With r2SCAN+rVV10, we obtain for TlCu3In6GeTe13 [R3, no. 146] a density of 5.93 g/cm³, an energy above competing phases of 37 meV/atom and a cohesive energy of 3.11 eV/atom.
With DD-RSH-CAM with spin-orbit coupling, we obtain for Mg3Ga3N5 [P2/m, no. 10] a calculated excess of the least direct gap over the band gap by DD-RSH-CAM of 0.00 eV.